Computed values

nitrided SiO2 layer on Si(001), Si dangling bond (backed by three Si, a model of the Pb1 centre) near the interface, 0.6 Å deep in Si, measured from interface 2; HISS (remark: one site in one model; one charge is only metastable; the same calculation in HSE06 failed its lab check); Fermi energy relative to the Si VBM at which charge states +1 and 0 are equally stable: -0.02 eV